{"formula": "IrSbTe", "sg": "P2_13, no. 198", "xc": "r2SCAN", "static dielectric constant": 23.3}
{"formula": "MgZnSe2", "sg": "Pmn21", "xc": "r2SCAN", "powder d [pm/V]": 5.60, "largest d with pump and harmonic polarised alike [pm/V]": 10.3, "Miller ratio [pm/V]": 0.076}